Calculations on Au2Ti6ON (space group Fm-3m) with r2SCAN yield a real part ε1 of the complex permittivity for 633 nm light of 2.2 and an imaginary dielectric function ε2(633 nm) of 22.

Calculations on In2Pd4LaSr (space group P-6m2) with r2SCAN yield a real part ε1 of the complex permittivity for 633 nm light of -3.2 and an imaginary dielectric function ε2(633 nm) of 9.1.

Calculations on Au4Cu15Pt (space group P4/mmm) with r2SCAN yield a real part ε1 of the complex permittivity for 633 nm light of -11 and an imaginary dielectric function ε2(633 nm) of 11.

With r2SCAN, we obtain for La3Ga5TaO14 (space group P321) a real part ε1 of the complex permittivity for 633 nm light of 2.9 and an imaginary dielectric function ε2(633 nm) of 0.66.

Calculations on Zn5AgPd4 (space group P4/mmm) with r2SCAN yield a real part ε1 of the complex permittivity for 633 nm light of -9.9 and an imaginary dielectric function ε2(633 nm) of 7.5.

Calculations on In2LaSb2 (space group Cmcm) with r2SCAN+rVV10 yield a real part ε1 of the complex permittivity for 633 nm light of 2.3 and an imaginary dielectric function ε2(633 nm) of 25.

Calculations on AuLaGe2 (space group Cmcm) with r2SCAN yield a real part ε1 of the complex permittivity for 633 nm light of -1.8 and an imaginary dielectric function ε2(633 nm) of 19.

With r2SCAN, we obtain for Au3Bi (space group Pmmn) a real part ε1 of the complex permittivity for 633 nm light of -7.0 and an imaginary dielectric function ε2(633 nm) of 21.

With r2SCAN, we obtain for Au2ScCa (space group P4/mmm) a real part ε1 of the complex permittivity for 633 nm light of -2.7 and an imaginary dielectric function ε2(633 nm) of 7.9.

With r2SCAN, we obtain for ZnAgNiLa2 (space group P21/m) a real part ε1 of the complex permittivity for 633 nm light of -5.8 and an imaginary dielectric function ε2(633 nm) of 19.

With r2SCAN, we obtain for Pt9YLa2 (space group R-3m) a real part ε1 of the complex permittivity for 633 nm light of -4.5 and an imaginary dielectric function ε2(633 nm) of 24.

Calculations on Ga2U (space group P6/mmm) with r2SCAN yield a real part ε1 of the complex permittivity for 633 nm light of 8.5 and an imaginary dielectric function ε2(633 nm) of 23.

With r2SCAN, we obtain for IrY2P (space group Amm2) a real part ε1 of the complex permittivity for 633 nm light of 15 and an imaginary dielectric function ε2(633 nm) of 16.

Calculations on Sr3Hg2 (space group P4/mbm) with r2SCAN yield a real part ε1 of the complex permittivity for 633 nm light of -10 and an imaginary dielectric function ε2(633 nm) of 8.4.

Calculations on Mn2FeGeN (space group P4/mmm) with r2SCAN yield a real part ε1 of the complex permittivity for 633 nm light of -1.0 and an imaginary dielectric function ε2(633 nm) of 19.

Calculations on TiLaAs2 (space group R-3m) with r2SCAN yield a real part ε1 of the complex permittivity for 633 nm light of 9.7 and an imaginary dielectric function ε2(633 nm) of 14.